{"formula": "a-HfO2 with an OH site density of 6.7 sites/nm²", "case": "reaction O-H* + GeCl4 → O-GeCl3* + HCl, cell footprint 1.19 nm², gas pressure set to 10 Pa", "xc": "transition-state theory on r2SCAN+rVV10", "remark": "this method missed its lab check on sticking probabilities; a higher saddle may lie on the way; one patch of a glass that a learned potential made; the saddle may be that of another motion", "Arrhenius activation energy of the reaction from the adsorbed state (250 °C) [eV]": 0.45, "log10 of the prefactor of the reaction from the adsorbed state in s⁻¹ (250 °C)": 14.6, "log10 of the rate constant of the reaction from the adsorbed state in s⁻¹ (250 °C)": 10.2, "log10 of the reaction probability per collision (250 °C)": 0.0}
{"formula": "bare TiN(100) slab", "case": "reaction [C4H11O3Si]* + Mo(CO)6 → [C4H11O3Si]Mo(CO)5* + CO at a full inhibitor layer of butyltrihydroxysilane (bound by Si(nBu)(OH)3 → SiC4H11O3* + ½ H2; 5.6 per nm²), less one molecule per cell,, cell footprint 1.78 nm², gas pressure set to 10 Pa", "xc": "transition-state theory on rev-vdW-DF2//r2SCAN+rVV10", "remark": "not checked against measurements; a higher saddle may lie on the way; a structure isn't fully relaxed; from a constrained structure, not a true saddle; its electronic state is in doubt; with estimated vibrations", "Arrhenius activation energy of the reaction from the adsorbed state (250 °C) [eV]": 3.11, "log10 of the rate constant of the reaction from the adsorbed state in s⁻¹ (250 °C)": -19.4}
{"formula": "amorphous WO3 with 4.1 OH per nm² (a model of tungsten's native oxide), carrying the product of O-H* + Ru(acac)3 → O-Ru(acac)2* + Hacac", "case": "reaction Ru(acac)2* + H2 → RuH(acac)* + Hacac, 1.46 nm² supercell", "xc": "r2SCAN+rVV10", "remark": "not checked against measurements; one patch of a glass that a learned potential made; the precursor's own reaction is doubtful", "reaction energy (from the separated reactants to the adsorbed products) [eV]": 0.68, "reaction energy (from the separated reactants to the separated products) [eV]": 1.37, "desorption energy of the gaseous product [eV]": 0.69}
{"formula": "clean (110) surface of tungsten", "case": "reaction [C5H14NSi]* + Si(OH)(OtBu)3 → OH* + [C5H14NSi]Si(OtBu)3* (Si(OH)(OtBu)3 = tris(tert-butoxy)(hydroxy)silane) at a full inhibitor layer of (dimethylamino)trimethylsilane (bound by SiMe3(NMe2) → SiC5H14N* + ½ H2; 2.0 per nm²), less one molecule per cell,, cell footprint 1.48 nm², gas pressure set to 10 Pa", "xc": "transition-state theory on optB88-vdW//r2SCAN+rVV10", "remark": "not checked against measurements; from a constrained structure, not a true saddle; the final products' energy is unknown; with estimated vibrations", "log10 of the net rate per site in s⁻¹, ignoring competing reactions (150 °C)": -32.4, "log10 of the net rate per site in s⁻¹, ignoring competing reactions (250 °C)": -24.6, "log10 of the net rate per site in s⁻¹, ignoring competing reactions (350 °C)": -21.2}
{"formula": "clean (0001) surface of ruthenium", "case": "reaction C3H4F3S* → C3H4F3* + S* at a full inhibitor layer of CF3C2H4SH (bound by CF3C2H4SH → C3H4SF3* + ½ H2; 5.7 per nm²), 1.57 nm² supercell", "xc": "RPBE//r2SCAN+rVV10", "remark": "r2SCAN+rVV10 missed its lab check on layers' densities and losses; the products may lie far above their lowest places", "reaction energy (to the adsorbed products) [eV]": 0.72}
{"formula": "clean c-TaN(100), distorted", "case": "reaction Hf(NMe2)4 → C8H23HfN4* + H* (by C-H scission, on the surface's metal atoms; Hf(NMe2)4 = tetrakis(dimethylamido)hafnium) at a full inhibitor layer of ethanol (bound by EtOH → C2H5O* + ½ H2; 7.8 per nm²), less one molecule per cell,, cell footprint 1.54 nm², gas pressure set to 10 Pa", "xc": "transition-state theory on r2SCAN+rVV10", "remark": "not checked against measurements; a product has no bond to the surface, and might desorb; assumes that the H is carried off; its electronic state is in doubt; the ideal slab's distortion is peculiar to this cell; with estimated vibrations", "log10 of the net rate per site in s⁻¹, ignoring competing reactions (150 °C)": -29.6, "log10 of the net rate per site in s⁻¹, ignoring competing reactions (250 °C)": -25.6, "log10 of the net rate per site in s⁻¹, ignoring competing reactions (350 °C)": -22.9}
{"formula": "clean (110) surface of molybdenum", "case": "reaction Mo(CO)6 → Mo(CO)5* + CO* at a full inhibitor layer of 3-hexyne (bound by hexyne → C6H9* + ½ H2; 3.3 per nm²), less one molecule per cell,, cell footprint 1.54 nm², gas pressure set to 10 Pa", "xc": "transition-state theory on r2SCAN+rVV10", "remark": "not checked against measurements; from a constrained structure, not a true saddle; other bonds change too; the inhibitors move aside, over an unknown barrier; the top may be a constrained point on the way into the layer; with estimated vibrations", "log10 of the reverse rate constant in s⁻¹ (250 °C)": -18.3, "log10 of the reaction probability per collision (250 °C)": -1.3}
{"formula": "a-SiO2 with an OH site density of 4.1 sites/nm²", "case": "reaction C10H23Si* + H2 → C10H24Si + H* at a full inhibitor layer of (dimethylamino)dimethyl(octyl)silane (bound by SiMe2(nOct)(NMe2) + H* → SiC10H23* + C2H7N; 2.8 per nm²), 1.45 nm² supercell", "xc": "rev-vdW-DF2//r2SCAN+rVV10", "remark": "r2SCAN+rVV10 missed its lab check on layers' densities and losses; crowded by its periodic images; one patch of a glass that a learned potential made; the reference surface relaxed to a lower form; the slab has a lower form", "activation barrier (from the adsorbed state) [eV]": 2.36, "transition-state energy (relative to the separated reactants) [eV]": 2.35}
{"formula": "a-MoO3 with 4.1 OH/nm² (Mo native oxide model)", "case": "reaction RuCp2 → C10H9Ru* + H* (by C-H scission, and then H2O leaves to the gas, taking the surface's OH with it; RuCp2 = bis(cyclopentadienyl)ruthenium), cell footprint 1.46 nm², gas pressure set to 10 Pa", "xc": "transition-state theory on HSE06-D3(BJ)//r2SCAN+rVV10", "remark": "r2SCAN+rVV10 missed its lab check on sticking probabilities; a lower path may exist; a spin crossing wasn't calculated; a structure isn't fully relaxed; an electron probably moves on adsorption; an upper limit; from a constrained structure, not a true saddle; its electronic state is in doubt; one patch of a glass that a learned potential made; the adsorbed molecule is an ion; the path was followed in a higher electronic state; with estimated vibrations", "log10 of the net rate per site in s⁻¹, ignoring competing reactions (150 °C)": -10.6, "log10 of the net rate per site in s⁻¹, ignoring competing reactions (250 °C)": -6.5, "log10 of the net rate per site in s⁻¹, ignoring competing reactions (350 °C)": -5.0, "log10 of the net rate per site in s⁻¹, ignoring competing reactions (450 °C)": -4.2}
{"formula": "unpassivated, adsorbate-free p(2x2) Si0.5Ge0.5(100) with buckled surface dimers", "case": "reaction Si3H8 → SiH2(SiH3)* + SiH3*, cell footprint 1.22 nm², gas pressure set to 10 Pa", "xc": "transition-state theory on optB88-vdW//r2SCAN+rVV10", "remark": "r2SCAN+rVV10 missed its lab check on sticking probabilities; a higher saddle may lie on the way; a lower path may exist; an unconfirmed saddle; one random arrangement of the alloy; with estimated vibrations", "log10 of the net rate per site in s⁻¹, ignoring competing reactions (150 °C)": 3.4, "log10 of the net rate per site in s⁻¹, ignoring competing reactions (250 °C)": 2.5, "log10 of the net rate per site in s⁻¹, ignoring competing reactions (350 °C)": 1.9, "log10 of the net rate per site in s⁻¹, ignoring competing reactions (450 °C)": 1.0}
{"formula": "disordered RuO2 layer on Ru(0001), with 3.8 OH per nm² (a model of ruthenium's native oxide)", "case": "bis(ethylcyclopentadienyl)ruthenium adsorbed on a full inhibitor layer of acetylacetone (enol) (bound by Hacac + OH* → C5H7O2* + H2O; 2.5 per nm²), 1.57 nm² cell", "xc": "transition-state theory on optB88-vdW//r2SCAN+rVV10", "remark": "not checked against measurements; its electronic state is in doubt; one patch of a glass that a learned potential made; with estimated vibrations", "Arrhenius activation energy of molecular desorption (250 °C) [eV]": 1.50, "log10 of the rate constant of molecular desorption in s⁻¹ (150 °C)": 0.4, "log10 of the rate constant of molecular desorption in s⁻¹ (250 °C)": 3.8, "log10 of the rate constant of molecular desorption in s⁻¹ (350 °C)": 6.1}
{"formula": "clean (111) surface of copper", "case": "reaction TiI4 → TiI3* + I* at a full inhibitor layer of aniline (bound by aniline → C6H6N* + ½ H2; 5.4 per nm²), less one molecule per cell,, 1.48 nm² supercell", "xc": "rev-vdW-DF2//r2SCAN+rVV10", "remark": "not checked against measurements", "transition-state energy (relative to the separated reactants) [eV]": 0.50, "activation barrier (from the adsorbed state) [eV]": 0.94, "shift of the transition-state energy by the inhibitor (inhibited less uninhibited surface, each at its best site) [eV]": 2.58, "reaction energy (from the separated reactants to the adsorbed products) [eV]": -0.28}